DFT results

r2SCAN ΔSCF on r2SCAN+rVV10 geometries predicts that a surface Al atom (bonded to 4 O and 2 F; 2.7 Å below the surface's top heavy atom) of amorphous Al2O3 with 7.2 F per nm² (remark: its lab check passed, but had no case like this; one small patch, and a learned potential made the glass; the surface is metastable, as it has a lower form; its calibration, in a metal, may not carry over) has an Al 2p3/2 BE (vs. E_vac, one-point calibration to experiment) of 81.97 eV.